DFT results

With PBE0-D3(BJ)//ωB97X-D3(BJ), we obtain for the gas-phase dissociative electron attachment e⁻ + SiMeF2 → SiMeF + F⁻ (remark: not checked against measurements) a thermodynamic threshold energy at 0 K of 1.99 eV. Calculations on an In atom (neighbours O at 2.09, 2.09, 2.18, 2.20 and 2.22 Å; nearest metal Zn at 2.96 Å; 4.6 Å from the defect) at interstitial H (charge 0; as H on metal; nearest metals Zn at 1.6 Å, Zn at 1.7 Å, Zn at 2.8 Å, In at 2.9 Å and Zn at 3.4 Å) in amorphous In-Zn oxide (In:Zn = 1:3) with HSE06 on r2SCAN geometries (remark: a learned potential made the glass; the structure isn't a minimum in HSE06; this form is never the stable one in HSE06) yield a s contribution to the local spin moment in the PAW sphere of -0.002 electrons, a spin-up minus spin-down p occupancy of the atom's PAW sphere of -0.001 electrons and a l = 2 spin population in the atom's PAW augmentation sphere of 0.000 electrons. With ωB97X-D3(BJ), we obtain for gaseous SnH2Br⁺ (singlet, cation of: bromodihydridotin) a harm. freq. (mode 1/6, ascending) of 326 cm-1, a harm. freq. (mode 2/6, ascending) of 440 cm-1, a harm. freq. (mode 3/6, ascending) of 561 cm-1, a harm. freq. (mode 4/6, ascending) of 661 cm-1, a harm. freq. (mode 5/6, ascending) of 2061 cm-1 and a harm. freq. (mode 6/6, ascending) of 2096 cm-1. With HISS, we obtain for Ir on Ga's site in InGaZnO4 [P2/m] (with its cations ordered, net spin 1 μB at charge +3 and 0 μB at charge +2) (remark: this method missed its lab check) a charge-state transition level (3+/2+) referenced to the VBM of 0.32 eV and a charge-state transition level (3+/2+) under the CBM of 3.72 eV. Calculations on an adatom of chlorine on the (111)-oriented palladium surface (Cl at its most stable site, 1.7 atoms/nm²) with rev-vdW-DF2 yield a largest shift in a host atom's position of 0.06 Å and an energy penalty for host lattice deformation of 0.06 eV. Calculations on AlH(CH3) adsorbed on Al-terminated θ-CuAl2(001) precovered with 2.2 hfac per nm² (1.83 nm² cell, hfac: hexafluoroacetylacetonate) with optB88-vdW//rev-vdW-DF2 (remark: the same calculation in rev-vdW-DF2 missed its lab check on clean surfaces; the layer rearranges into a lower form than its reference; the search may have missed a lower arrangement of the layer; the clean surface's cell may differ in width) yield an E_ads − E_ads(clean surface), positive if weaker of -0.26 eV. With DFT (r2SCAN), we obtain for an O atom (bonded to 1 In, 1 Ga and 2 Zn; 3.12 Å from the defect) at interstitial H (charge +1; as a hydroxyl; nearest metals Zn at 2.6 Å, In at 2.6 Å, In at 2.8 Å, Zn at 2.8 Å and Ga at 3.0 Å) in amorphous 1:1:2 indium-gallium-zinc oxide (remark: such values missed their lab check; a learned potential made the glass) a ¹⁷O C_Q of 2.11 MHz and a quadrupole asymmetry parameter η of 0.76. Calculations on the gas-phase ion-pair formation e⁻ + MgH(OH) → MgH⁺ + OH⁻ + e⁻ with r2SCAN-D4//ωB97X-D3(BJ) (remark: not checked against measurements) yield a thermodynamic threshold energy at 0 K of 10.02 eV. With HSE06 on r2SCAN geometries, we obtain for an In atom (bonded to 5 O; 3.10 Å from the defect) at interstitial H (charge -1; as a hydroxyl; nearest metals In at 2.6 Å, Zn at 2.6 Å, In at 2.7 Å, Zn at 2.7 Å and In at 2.8 Å) in amorphous 5:1:6 indium-gallium-zinc oxide (remark: such values missed their lab check, which had only other elements; a learned potential made the glass; the structure isn't a minimum in HSE06; it may ionize in a larger cell; metals trap two of the electrons, and in HSE06 such forms are almost never as stable as charge +1) a quadrupole coupling constant C_Q of ¹¹⁵In of 188 MHz. With RPBE//r2SCAN+rVV10, we obtain for the reaction SiH2Cl2 → SiH2Cl* + Cl* (dissociative adsorption) on adsorbate-free Ir(111) (1.02 nm² surface cell) (remark: not checked against measurements; other bonds change too) an energy change on going from the separated reactants to the product of -0.82 eV. With LC-ωPBE-D3(BJ)/SMD//B3LYP-D4, we obtain for the aqueous cleavage of the Si-Si bond of SiH2(SiH3)-SiH3 (a cluster model of silicon) by two HF (3 further explicit waters, etchant at 1 mol/L, its parts already together, direct path with no adduct) (remark: this method missed its lab check; the change with temperature is unreliable) a common logarithm of the transition-state theory (TST) rate per bond per second with 1 molar pre-associated etchant at 80 °C of -8.5. With r2SCAN+rVV10, we obtain for wurtzite GaN containing 33.3 at.% yttrium relative to total cations (film orientation (0001), +1% biaxial strain, Ga32Y16N48 simulation cell, one quasi-random structure) an ECN(Ga) of 3.9, a mean Ga bond length of 1.980 Å, an ECN(Y) of 4.1, a mean Y bond length of 2.242 Å, an ECN(N) of 3.6 and a mean N bond length of 2.029 Å.